Calculated properties

Calculations on Co4FePtNi12 (P-1) (+1% axial strain in the [100] direction) with DFT-HSE06 yield a calculated band gap of 0.00 eV.

Calculations on GeTe2 (Pa-3) (on the lattice of PbTe2) with r2SCAN+rVV10 yield a calculated direct gap E_g,dir of 0.544 eV.

With DFT-r2SCAN, we obtain for Mg2MoO5 (Cmcm) (at 15 gigapascals) a distance from magnesium to the furthest atom in its first coordination sphere of 2.145 angstrom and a volumetric strain of -9.085 %.

With DFT-r2SCAN, we obtain for KAuCdSe2 (P2/c) a formation energy per atom of -0.81 eV per atom.

With HSE03, we obtain for Co2Pt2Ni3 (C2/m) (remark: doubtful: it relaxed to a cell whose proportions differ from the given one's by over 8%) a total magnetic moment per atom of 1.08 μB/atom.

Calculations on Sr3Ga2Cu2O5Se2 (I4/mmm) (+0.5% axial strain in the [100] direction) with DFT-r2SCAN yield a lattice parameter c of 27.34 angstrom, a density of 6.055 g/cm³, an average nearest-neighbor distance ⟨d_NN⟩ of 2.237 angstrom, a smallest first-neighbour distance of selenium of 2.489 angstrom, a distance from selenium to the furthest atom in its first coordination sphere of 2.495 angstrom and a mean ε_trans of -0.187 %.

Calculations on ZrW2S8 (P-3m1) with vdW-DF2 yield a formation energy per atom of -0.91 eV per atom.

With r2SCANh, we obtain for Zn5S3Se2 (R3m) (-2.25% uniaxial strain along [0001], other dimensions held) a calculated direct gap E_g,dir of 2.814 eV.